DFT results

| compound | space group | system | theory | remark | result | measured |
|---|---|---|---|---|---|---|
| rhombohedral AgCu | R-3m, #166 | uniaxial strain ε = -0.75% along [0001] | vdW-DF-cx | - | average DOS within approximately ±0.2 eV of the Fermi level 0.284 states/eV per atom; avg. Fermi velocity vF 12.23 10⁵ m/s; strain energy per atom 0.482 meV/atom; applied uniaxial stress (σ > 0 for tension) -1.331 GPa | - |
| rhombohedral Y₂AsTe | R-3m, #166 | - | DFT (LDA) | - | calculated Eg 0.00 eV | - |
| tetragonal Hf₂FePtSb₂ | I-42d, #122 | +2.4% (001) biaxial strain, out-of-plane dimension fixed | DFT-PBEsol | - | effective mass of electrons 0.47 m₀ | - |
| orthorhombic C₂HCl₅ | Pnma, #62 | at 1.5 GPa | DFT (LDA) | - | calculated Eg 4.49 eV | - |
| cubic Kr | Fm-3m, #225 | - | HSE06+D3 | - | calculated Eg 8.65 eV | Kr (solid, Fm-3m): band gap 11.61 eV |
| hexagonal YNi₂Cd | P6₃/mmc, #194 | - | PBEsol+DMFT | - | maximum PM-phase persistent d-shell moment 0.069 μB; instantaneous d-shell moment (maximum over sites) 0.963 μB; quasiparticle mass enhancement 1.242 | - |
| tetragonal Co₂Ni₂GeSi | P4/mmm, #123 | - | MACE-MPA-0 (machine-learned potential) | - | bulk modulus B 166 GPa | - |
| monoclinic Sn₃VN | C2/m, #12 | - | DFT-PBEsol | doubtful: the cells may differ in a second way, such as a distortion that only some of them made, so their differences needn't come from the stated change | average DOS within approximately ±0.2 eV of the Fermi level 0.558 states/eV per atom | - |